SiO2 (space group I-42d), at 600 K by r2SCAN -> Γ_4ph as a percentage of Γ_total for heat-carrying phonons 15, percentage contribution of tunneling to thermal conductivity 9
Zn4B6O12Se (space group I-43m), at 600 K by r2SCAN -> Γ_4ph as a percentage of Γ_total for heat-carrying phonons 9, percentage contribution of tunneling to thermal conductivity 9
KAgP2O6 (space group P21/c), at 300 K by r2SCAN -> Γ_4ph as a percentage of Γ_total for heat-carrying phonons 10, percentage contribution of tunneling to thermal conductivity 37
Mg3Si9B36C (space group R3m), at 600 K by r2SCAN -> Γ_4ph as a percentage of Γ_total for heat-carrying phonons 39, percentage contribution of tunneling to thermal conductivity 57
filled skutterudite ThFe4P12, at 300 K by r2SCAN -> Γ_4ph as a percentage of Γ_total for heat-carrying phonons 3
scheelite-type NaTcO4, at 300 K by r2SCAN -> Γ_4ph as a percentage of Γ_total for heat-carrying phonons 28, percentage contribution of tunneling to thermal conductivity 25
Ni3Se4O10Cl2 (space group C2/m), at 300 K by r²SCAN+U -> Γ_4ph as a percentage of Γ_total for heat-carrying phonons 33, percentage contribution of tunneling to thermal conductivity 23
SbB3O6 (space group C2), at 300 K by r2SCAN -> Γ_4ph as a percentage of Γ_total for heat-carrying phonons 6, percentage contribution of tunneling to thermal conductivity 3
Sr2PtH6 (space group Cmce), at 300 K by r2SCAN -> Γ_4ph as a percentage of Γ_total for heat-carrying phonons 16, percentage contribution of tunneling to thermal conductivity 9
sodalite-type Mg4P6N12S, at 300 K by r2SCAN -> Γ_4ph as a percentage of Γ_total for heat-carrying phonons 3
Cu2(PO4)(OH) (space group P21/c), at 300 K by r2SCAN -> Γ_4ph as a percentage of Γ_total for heat-carrying phonons 11, percentage contribution of tunneling to thermal conductivity 36
SrCo2(AsO4)2 (space group R-3), at 300 K by r²SCAN+U -> Γ_4ph as a percentage of Γ_total for heat-carrying phonons 25
AgAlSi3O8 (space group P-1), at 300 K by r2SCAN -> Γ_4ph as a percentage of Γ_total for heat-carrying phonons 13, percentage contribution of tunneling to thermal conductivity 36
goethite (FeO(OH)), at 600 K by r²SCAN+U -> Γ_4ph as a percentage of Γ_total for heat-carrying phonons 8, percentage contribution of tunneling to thermal conductivity 8
CaFeSn(PO4)3 (space group R3c), at 300 K by r²SCAN+U -> Γ_4ph as a percentage of Γ_total for heat-carrying phonons 13, percentage contribution of tunneling to thermal conductivity 31
Nd2Co(SO4)2(TeO3)2 (space group P-1), at 300 K by r²SCAN+U -> Γ_4ph as a percentage of Γ_total for heat-carrying phonons 9, percentage contribution of tunneling to thermal conductivity 12
CrP3O9 (space group P21/c), at 600 K by r²SCAN+U -> Γ_4ph as a percentage of Γ_total for heat-carrying phonons 21, percentage contribution of tunneling to thermal conductivity 37
alpha-SrCN2 (space group Pnma), at 300 K by r2SCAN -> Γ_4ph as a percentage of Γ_total for heat-carrying phonons 9, percentage contribution of tunneling to thermal conductivity 3
Sr2V2O7 (space group C2/m), at 300 K by r2SCAN -> Γ_4ph as a percentage of Γ_total for heat-carrying phonons 10, percentage contribution of tunneling to thermal conductivity 11
LiAlB14 (space group Imma), at 600 K by r2SCAN -> Γ_4ph as a percentage of Γ_total for heat-carrying phonons 33, percentage contribution of tunneling to thermal conductivity 38
Ba5B4O10F2 (space group C2/c), at 300 K by r2SCAN -> Γ_4ph as a percentage of Γ_total for heat-carrying phonons 12, percentage contribution of tunneling to thermal conductivity 47
witherite (BaCO3) (space group Pnma), at 300 K by r2SCAN -> Γ_4ph as a percentage of Γ_total for heat-carrying phonons 9, percentage contribution of tunneling to thermal conductivity 5
KEr(SO4)2 (space group P21/c), at 300 K by r2SCAN -> Γ_4ph as a percentage of Γ_total for heat-carrying phonons 11, percentage contribution of tunneling to thermal conductivity 36
GeO2 (space group I-4m2), at 300 K by r2SCAN -> Γ_4ph as a percentage of Γ_total for heat-carrying phonons 10, percentage contribution of tunneling to thermal conductivity 2